Fe<sub>4</sub>NaAs<sub>2</sub> (R-3m)
functional: DFT-r2SCAN
shear modulus μ: 33 GPa
tensile modulus: 85 GPa